Simulation summary

Within transition-state theory with Eckart tunneling on r2SCAN-D4//ωB97X-D3(BJ), the ligand-exchange pathway from Ti(CH<sub>3</sub>)Cl<sub>3</sub> + SiH<sub>2</sub>Cl<sub>2</sub> to TiH(CH<sub>3</sub>)Cl<sub>2</sub> + SiHCl<sub>3</sub> in the gas phase (remark: not checked against measurements) is found to have a log10 k at 100 °C (high-pressure limit, k in cm³ molecule⁻¹ s⁻¹) of -31.5, a log10 k at 200 °C (high-pressure limit, k in cm³ molecule⁻¹ s⁻¹) of -28.0, a log10 k at 300 °C (high-pressure limit, k in cm³ molecule⁻¹ s⁻¹) of -25.7 and a log10 k at 400 °C (high-pressure limit, k in cm³ molecule⁻¹ s⁻¹) of -24.1.